With MS0, we obtain for Al4 Co1 Pt1 Ru2 (P4mm) a density of states within about 0.2 eV of the Fermi level of 0.417 states/eV per atom.